Simulation summary

Task: estimate the DFT (PBE) result for ScMg2Se3F (No. 187) (-3% (0001) biaxial strain).
Answer: volume 18 Å³ per atom

Task: estimate the PET-OMAD-S (machine-learned potential) result for ZrAgTeSe (No. 160).
Answer: energy of formation -0.6 eV per atom

Task: estimate the PET-OMAD-S (machine-learned potential) result for NaLuAg8Sb4 (No. 12).
Answer: volume 21 Å³ per atom

Q: What does HSE06@PBE give for ZrO2 (No. 29) (uniaxial strain ε = -2.4% along [100])?
A: The calculated band gap is 5.8 eV.
In the lab, unstrained ZrO2 (phase not stated) shows a band gap of 5.8 eV (indirect).

Task: estimate the optB86b-vdW result for V2Te3 (No. 148) (-2% (0001) biaxial strain).
Answer: calculated band gap 0.0 eV

Task: estimate the PBE+U result for CuNiAsO4 (No. 14).
Answer: largest spin moment on one atom 1.800 μB

Task: estimate the DFT (PBEsol) result for KCdI3 (No. 221).
Answer: density of states within about 0.2 eV of the Fermi level 0.331 states/eV per atom

Task: estimate the TPSS result for TiNbGe2Si2 (No. 22).
Answer: energy of formation -0.5 eV per atom